Crystal, System, Method, Remark, Result
+2 charge state of a peroxide created by self-trapping of holes in a-In-Ga-O (In-to-Ga ratio of 1 to 1), "on atoms within a few Å of an O site at the top of the valence band, originally bonded to In at 2.04 Å, In at 2.10 Å, In at 2.11 Å", DFT-r2SCAN, "a learned potential made the glass; not checked against measurements, and a related check on crystals missed; one site in one model", (2+/0) transition level below the conduction band 1.39 eV; (2+/0) transition level above the valence band 0.14 eV
Pca2₁ ZrO₂ with Gd on 12.5% and Nb on 12.5% of the cation sites, "stress-free, one quasi-random Zr24Gd4Nb4O64 cell, single domain, axis 1 the long one and 3 along the polarization as counted from fluorite", DFT-r2SCAN, not checked against measurements, second-order elastic constant C11 243 GPa; second-order elastic constant C22 340 GPa; second-order elastic constant C33 332 GPa; second-order elastic constant C23 102 GPa; second-order elastic constant C13 59 GPa; second-order elastic constant C12 84 GPa